Crystal & Space group & Case & lab value & Method & Remark & Magnetic moment per atom [μ_B/atom] \\
\hline
CoMgO$_2$ & #156 & - & - & GGA-PBE & not the ground state & 0.75 \\
FeCrCl$_4$ & #8 & - & - & rev-vdW-DF2 & - & 1.31 \\
AlRuCe$_2$O$_6$ & #123 & - & - & GGA-PBEsol & - & 0.13 \\
monoclinic EuScAl$_8$ & #12 & -0.75% uniaxial strain parallel to [010] & - & LDA & - & 0.68 \\
La2Co3 & Cmce & +1.6% uniaxial strain along [001] & - & GGA-PBEsol & - & 0.35 \\
CuRuLa$_2$Sb$_4$ & #115 & +0.5% biaxial strain in the (100) plane & - & GGA-PBEsol & - & 0.00 \\
CsFeMo2O8 & P-3m1 & - & - & GGA-PBEsol & - & 0.42 \\
RuHfBa$_2$O$_6$ & #225 & +1.5% uniaxial strain along [001], other dimensions held & - & GGA-PBEsol & - & 0.20 \\
AlNiCsF$_6$ & #74 & - & - & PBE+U & - & 0.00 \\
AlCoNiTi & #99 & on the lattice of TiRhCoAl & - & rSCAN & - & 0.33 \\
GaCo$_2$Ti & #123 & on the lattice of TiCo2Al & unstrained GaCo2Ti (L2_1, Fm-3m): saturation moment per atom = 0.188 μB & GGA-PBE & - & 0.20 \\
MoCr$_6$Sr$_4$O$_{16}$ & #5 & - & - & PBE+U & - & 0.00 \\